crystal & symmetry & theory & remark & formation energy [eV per atom] \\
\hline
In$_{3}$Bi$_{3}$Te$_{5}$Se & Cm & BLYP & doubtful: it includes the strain energy of another functional's geometry & -0.24 \\
MoWIr₄Ga₂ & P4/mmm, tetragonal & TM & doubtful: it includes the strain energy of another functional's geometry & -0.41 \\
Lu2RhCuGe4 & Amm2 & r²SCAN & doubtful: it includes the strain energy of another functional's geometry & -0.59 \\
W$_{3}$NbAl$_{2}$N$_{2}$ & P3m1 & MS1 & - & -0.09 \\